First-principles data

orthorhombic NiCuAuZn (#47) by PBEsol + SOC -> ρa(300 K) 4.6 micro-ohm cm, resistivity ρb at T = 300 K 5.5 micro-ohm cm, electrical resistivity along the c axis at 300 K 11 micro-ohm cm
tetragonal LaAu3In4 (#123) by r2SCAN -> ρa(300 K) 17 micro-ohm cm, electrical resistivity along the c axis at 300 K 45 micro-ohm cm